compound  symmetry  case  functional  remark  calculated band gap [eV]  measured
LiInTe2  R-3m  on the lattice of LiLuTe2  r²SCAN-L  doubtful: the gap is so narrow that the bands may be crossed or inverted  0.1  unstrained LiInTe2 (chalcopyrite, I-42d): band gap 1.46 eV
Ba2NbO6Zr  Fm-3m, cubic  -  PBEsol  -  0.0  -
Au2Ga2Se3Te  C2, monoclinic  -  SOGGA  -  0.2  -
HgTe  P3221  -  r²SCAN  -  1.0  HgTe (F-43m): band gap 0.0 eV (300 K)
Ti5S2Se6Te2  P3m1  +1% biaxial strain in the (0001) plane  HSE06  -  0.0  -
SrPbHf2O6  Imm2  -  DD-r²SCANH  -  5.3  -
HfO4Sr2  Pbam, orthorhombic  biaxially strained by +3% in the (001) plane, cell otherwise fixed  HSE06  -  4.9  -
RuPSe  P21/c  at 9 GPa  PBEsol  -  0.3  -